First-principles data

Crystal	Space group	Case	Method	Remark	Surface energy [J/m²]
orthorhombic Ga6Fe6Y	Immm	(010) surface	DFT-r2SCAN	-	1.60
wurtzite MgSe	P63mc	(21-30) surface	DFT-r2SCAN	-	0.52
orthorhombic HgCu2Se2S	Cmc21	(100) surface	DFT-r2SCAN	-	0.37
cubic Al2Fe6B	Fm-3m	(311) surface	DFT-r2SCAN	-	1.99
double perovskite cesium sodium yttrium chloride	-	(331) surface	r2SCAN+rVV10	perhaps lowered by a distortion	0.36
cubic GaNi6La12	Im-3	(110) surface, another cut, no spin	DFT-r2SCAN	perhaps lowered by a distortion	0.82
tetragonal Bi2LaO4Cl	P4/mmm	(001) surface	DFT-r2SCAN	-	0.37
Sb4As2Se3	C2/m	(20-1) surface	r2SCAN+rVV10	-	0.30
TiVP	Pnma	(001) surface	r2SCAN+rVV10	-	2.82
monoclinic Ta5TiC6	C2/m	(10-1) surface	DFT-r2SCAN	-	1.78
tetragonal Bi2Ni2Nd	P4/nmm	(102) surface, no spin	DFT-r2SCAN	-	0.92
monoclinic ThCN	C2/m	(11-1) surface	DFT-r2SCAN	-	0.86
trigonal Sr2MgC3O9	P31c	(10-10) surface	DFT-r2SCAN	-	0.74
orthorhombic Mo7Ta	Immm	(011) surface	DFT-r2SCAN	-	3.30
orthorhombic CuYBaTe3	Cmcm	(001) surface	r2SCAN+rVV10	-	0.61
tetragonal GaSr2LiAs2F2	P-4m2	(101) surface	DFT-r2SCAN	may be polar	0.76
tetragonal GaTcFe2	I4/mmm	(110) surface	DFT-r2SCAN	-	2.19
orthorhombic InBiO4	Cmmm	(010) surface	r2SCAN+rVV10	-	0.82
Gd3Te4	I4/mmm	(001) surface	r2SCAN+rVV10	-	0.63
C11b tungsten disilicide	-	(101) surface	DFT-r2SCAN	-	2.27
hexagonal Pt3Zr5	P63/mcm	(10-12) surface	DFT-r2SCAN	-	1.65
orthorhombic CdSbP	I212121	(121) surface	DFT-r2SCAN	-	0.52
In2SnTe	I-42d	(102) surface	r2SCAN+rVV10	-	0.52
Ca3TeO6	R-3	(01-12) surface	DFT-r2SCAN	-	1.17